Computed values

rev-vdW-DF2 run on H-covered Mo(111) surface (atomic H adlayer), 1.2 nm² of surface per periodic cell (remark: at best metastable in rev-vdW-DF2) finished: ΔE_f per adsorbate at 23.3 nm^-2 vs. H2(g), mean = -0.33 eV
r2SCAN with semicore states run on amorphous InGaZnO4 of low density (4.75 g/cm³), In atom (bonded to 5 O at 2.10 to 2.52 Å), defect-free, quenched sample 1 (remark: such values missed their lab check, which had only other elements; a learned potential made the glass; the sign means little, as η is near 1) finished: indium-115 quadrupolar coupling C_Q = -145 MHz
r2SCAN meta-GGA run on wurtzite GaN [P63mc], N on Ga's site, net spin 1 μB at charge +3 and 0 μB at charge +2 (remark: one charge would lose its carrier to a band; such values missed their lab check) finished: effective mode energy in charge state +3, one-dimensional +3/+2 configuration coordinate = 33 meV, reorganisation energy λ for q = +2, starting at the q = +3 equilibrium geometry = 0.63 eV, Huang–Rhys factor on the q = +2 potential energy surface, starting from the q = +3 structure = 15, effective mode energy in charge state +2, one-dimensional +3/+2 configuration coordinate = 36 meV, emission linewidth at 0 K for electron capture by the +3 charge state = 0.41 eV
r2SCAN + transition-state theory run on oxygen vacancy in amorphous indium–zinc oxide (In:Zn atomic ratio 5:1), 174-atom model no. 2 (remark: a learned potential made the glass; not checked against measurements) finished: log10 D_eff [cm²/s] (T = 100 °C, E_F = CBM, trapping at q = 0) = -17.2, log10 D_eff [cm²/s] (T = 200 °C, E_F = CBM, trapping at q = 0) = -14.1, log10 D_eff [cm²/s] (T = 300 °C, E_F = CBM, trapping at q = 0) = -12.2, log10 D_eff [cm²/s] (T = 400 °C, E_F = CBM, trapping at q = 0) = -10.9